With rev-vdW-DF2, we obtain for AgRh₂Y₃ in P4/mmm, no. 123 a V/N of 21.0 Å³ per atom.